Simulation summary

- AlCo2Mo (P4/mmm): PET-OMat-S (machine-learned potential) lowest optical phonon frequency at Γ (imaginary shown as negative) 174.2 cm-1
- Nb2Te3 (P21/m), (010) surface, 3.6 Å film: r2SCAN (remark: doubtful: the gap is so narrow that the bands may be crossed or inverted) calculated lowest direct bandgap 0.123 eV
- Y2Pt8P (Cm), neutral O interstitial, 33-atom cell: HSE06 mean density of states in a window of roughly ±0.4 eV centred on EF 0.331 states/eV per atom
- AgAu (Imma): r2SCAN mean density of states in a window of roughly ±0.4 eV centred on EF 0.259 states/eV per atom
- Al6PtLa2Si4 (R-3m), (10-11) slab, 3.6 Å thick layer: mBEEF (remark: doubtful) mean density of states in a window of roughly ±0.2 eV centred on EF 0.533 states/eV per atom
- Ni2BaSi (R-3m): MACE-MPA-0 (machine-learned potential) C44 13.15 GPa, polycrystalline Poisson's ratio ν (Hill average) 0.315, polycrystalline longitudinal sound velocity 4.349 km s⁻¹, transverse sound velocity vt of the polycrystalline aggregate 2.262 km s⁻¹, Debye temperature from elastic wave velocities 276.4 K
- NiCo2Fe (P4mm): PBEsol mean density of states in a window of roughly ±0.2 eV centred on EF 0.850 states/eV per atom, ⟨vF⟩ 3.420 10⁵ m/s, spin polarisation near the Fermi level -51.41 %, Hill-averaged shear modulus GH 105.9 GPa, Young's modulus (Voigt–Reuss–Hill average) 274.0 GPa, C11 406.9 GPa
- PdTl2Br4 (P4/mmm), neutral missing Tl atom, 28-atom supercell: HSE06 calculated largest energy gap near the Fermi level 1.724 eV, calculated HOMO-LUMO energy gap ΔEHL 0.000 eV
- Mo2Nb2CN3 (P2/m), (110) slab, 5.1 Å thick layer: HSE06 calculated VBM–CBM gap 0.0 eV
- AgBr3 (R-3m): r2SCAN calculated VBM–CBM gap 0.5 eV
- ordered Hf0.375Zr0.625N (P3m1): r²SCAN+SOC mean density of states in a window of roughly ±0.4 eV centred on EF 0.251 states/eV per atom
- ordered ZnSe0.375Te0.625 (P3m1), P-on-Te substitution (site 5 of 5), 1-in-15 replacement: r2SCAN calculated HOMO-LUMO energy gap ΔEHL 0.000 eV
- Rb2PBr5 (I4mm), (100) slab, 7.7 Å thick layer: r2SCAN mean nearest-neighbour distance 2.744 angstrom, distance between the top and bottom atomic planes of the slab 7.352 angstrom, minimum interatomic distance 2.249 angstrom
- Cu3AsS2Se2 (Fmm2), Sn substituting for As, 1 in 4: LDA mean density of states in a window of roughly ±0.4 eV centred on EF 0.379 states/eV per atom
- AlAg2Y3 (P-3m1): PBEsol (remark: without LO-TO splitting) maximum zone-center phonon frequency (no LO-TO splitting) 243 cm-1
- ZnCu2Au (Pmmm): PET-OMat-S (machine-learned potential) mean atomic volume 14 Å³/atom
- hexagonal ZrO (P-62m), Lu-on-Zr substitution (6-fold site), 1-in-18 replacement: PBEsol substitution energy -0.5 eV
- Zn2PBr (P-4m2): HSE06 calculated largest energy gap near the Fermi level 2.442 eV, calculated HOMO-LUMO energy gap ΔEHL 2.442 eV
- Y3Zn4Al7 (C2/m): r2SCAN a 15.80 angstrom, lattice parameter b 4.176 angstrom, cell length c 9.792 angstrom
- Zn6HfSc2 (P6/mmm), neutral Hf-on-Sc antisite, 27-atom supercell: HSE06 mean density of states in a window of roughly ±0.4 eV centred on EF 0.506 states/eV per atom
- GaFe5 (C2/m): PBEsol polycrystalline longitudinal sound velocity 6.041 km s⁻¹, transverse sound velocity vt of the polycrystalline aggregate 3.204 km s⁻¹, Debye temperature from elastic wave velocities 474.5 K
- AlNb4GeC2 (P-6m2), (11-20) slab, 6.3 Å thick layer: HSE06 electron work function 3.8 eV
- NiCo3Mo2Si6 (Pm): WC (remark: doubtful: it includes the strain energy of another functional's geometry) ΔE_mix vs. R3m MoNi2Si3 and R3m MoCo2Si3 5.868 meV per atom
- V2Te3 (C2/m), freestanding sheet, number of layers: 1: PBEsol+DMFT largest lasting magnetic moment of any d shell in the paramagnetic regime 0.497 μ_B, maximum instantaneous local moment of a d shell 1.977 μ_B, effective mass enhancement 1.426